crystal  symmetry  theory  permittivity at 633 nm (ε1)  permittivity at 633 nm (ε2)
tetragonal Mg3ZrIn4 intermetallic  I4/mmm, tetragonal  r2SCAN meta-GGA  -0.84  31
tetragonal Hf5Co2Au intermetallic  I4/mcm, tetragonal  r2SCAN meta-GGA  -2.4  24
Ba3Ru2Sn7  Cmmm  r2SCAN meta-GGA  -1.7  12
hexagonal MgNi intermetallic  P63/mmc, hexagonal  r2SCAN meta-GGA  -9.8  15
monoclinic palladium platinum boride (PdPt3B2)  Pm, monoclinic  r2SCAN meta-GGA  6.7  18
hexagonal YMgRu intermetallic  P-62m, hexagonal  r2SCAN meta-GGA  -4.4  29
In5GaSn4  P4/mmm  r2SCAN meta-GGA  -36  14
rhombohedral Y2CoRu3 intermetallic  R-3m, rhombohedral  r2SCAN meta-GGA  -12  32
triclinic gold tin antimonide (Au4SnSb)  P1, triclinic  r2SCAN meta-GGA  -13  22
Sc2IrPd3Ge4  P-4m2  r2SCAN meta-GGA  -2.1  21
tetragonal CoNi4Ga5 intermetallic  P4/mmm, tetragonal  r2SCAN meta-GGA  0.51  9.9
monoclinic As3Se4  C2/m, monoclinic  r2SCAN+rVV10  6.5  34